compound; space group; lab value; theory; Debye temperature from elastic wave velocities [K]
Mg2Cs2AsSb; P4mm; -; PBEsol; 187.0
Zr3SiSe; Cmcm; -; PBEsol; 351.1
InMnAgSe3; P1; -; PET-OMat-S (machine-learned potential); 170.3
Cd4SnSe2Te3; R3m; -; PBEsol; 213.5
ordered InP0.75Sb0.25; Amm2; -; PET-MAD-S 1.6+D3(BJ) (machine-learned potential); 248.3
iron diantimonide (FeSb2); Pnnm; Debye temperature 327 K (from 270-560 K data, Mössbauer isomer shift); PBEsol; 381.8
AlCuPtZr; F-43m; -; PBEsol; 225.8
Ca8SeSTe6; Pmm2; -; PET-MAD-S 1.6 (machine-learned potential); 175.1
AlInSc2N4; Pm; -; PBEsol; 478.5
YPdZn2Al; Imm2; -; PBEsol; 246.9
AgYSe2; P-3m1; -; LDA; 242.5
MoFeTi; Imma; -; PBEsol; 407.6
Ga2InAs2Sb; Cm; -; MACE-MPA-0 (machine-learned potential); 228.8
YNiAs; P63/mmc; -; PBEsol; 366.7
SnCuPdPt; I-4m2; -; PBEsol; 263.2
GaB3As2PSb; Cm; -; PET-OMat-S (machine-learned potential); 483.5
HgBa2Te2F2; P-4m2; -; PBEsol; 189.3
CdLiPO4; I-4; -; PBEsol; 327.6
ZnIr2Ge; Fm-3m; -; PBEsol; 249.0
BiPtTe; Pmn2_1; -; HSE06; 188.3
Ga3In2BP6; Pmm2; -; PET-MAD-S 1.6 (machine-learned potential); 406.2
Mg2CaPAs; P3m1; -; PBEsol; 436.4
Al4NP2Sb; P-4m2; -; HSE03; 476.8
ZrSi5C6; R3; -; PBEsol; 854.2